Simulation summary

According to MS2, PbSbAsO6 (P312) (remark: doubtful: it includes the strain energy of another functional's geometry) has an energy of mixing from PbAs2O6 and PbSb2O6 in the P-31m structure of 13.32 meV/atom.